DFT results

Calculations on LiBaIr (P4/nmm) with r2SCAN+rVV10 yield a volume per atom of 22.1 Å^3/atom.
Calculations on a (0 0 1)-oriented surface of Sr2Pd6Sb (C2/m) (another cut) with r²SCAN yield a surface energy σ of 0.99 J m-2.